| crystal | system | theory | remark | E<sub>rel</sub> of the parent bulk at equal strain (ref. unstrained bulk m-phase, P21/c) [meV per cation] |
|---|---|---|---|---|
| a free-standing (011) film of 8 cation layers cut from polar orthorhombic (Pca21) HfO2 | polar axis c, at -3% biaxial strain, bare | r2SCAN+rVV10 | not checked against measurements | 125.4 |
| (111) slab in vacuum with 5 cation layers cleaved from bulk cubic ZrO<sub>2</sub> (space group P-43m) | at +3% biaxial strain, bare, held to its symmetry | one-shot HSE06 on r2SCAN+rVV10 orbitals and geometries | not checked against measurements | 181.0 |
| slab model of the tetragonal Hf<sub>0.5</sub>Zr<sub>0.5</sub>O<sub>2</sub> (100) surface (P42/nmc, free-standing, 8 cation layers) | uncapped, strained -3% along both in-plane axes, Hf and Zr each occupying every other cation plane, face indexed on a 3.6 × 3.6 × 5.2 Å lattice | LDA on r2SCAN+rVV10 geometries | not checked against measurements | 97.5 |